Computed values

NiAs2 (C2/c) (on the lattice of PdAs2) was studied in LAK, where its computed energy gap equals 0.2 eV. Experiment gives unstrained NiAs2 (β, rammelsbergite, marcasite type, Pnnm) a band gap of 0.05 eV (ceramic, thermal gap, approximate, from data at 400-500 K, resistivity vs temperature).
CaCuLaZn (P3m1) was studied in LDA, where its computed energy gap equals 0.0 eV.
ZrTaRu2 (P4/mmm) was studied in PBEsol, where its density of electronic states g(E) within roughly 0.2 eV on either side of the Fermi level equals 0.823 states/eV per atom.
GaMoNbTi (P4mm) was studied in PBEsol, where its atomic volume equals 16 Å³ per atom.